r2SCAN meta-GGA predicts that an O atom (bonded to 1 In, 1 Ga and 1 Zn; 3.98 Å from the defect) at an O vacancy holding one H (charge -1; as H on metal; the missing O was bonded to 1 In, 1 Ga and 1 Zn; nearest metals Ga at 1.4 Å, In at 1.7 Å, Zn at 2.2 Å, Zn at 3.3 Å and In at 3.5 Å) in amorphous InGaZnO4 (a-InGaZnO4) (remark: not checked against measurements; a learned potential made the glass; metals trap two of the electrons, and in HSE06 such forms are almost never as stable as charge +1; without the cell's charged background, about 0.2 eV higher per unit of positive charge; with the core hole its sign may differ) has an O 1s binding energy shift in the initial-state approximation, relative to the O mean in the pristine film of -0.26 eV and a change in the atom's initial-state O 1s binding energy on introducing the defect of 0.06 eV.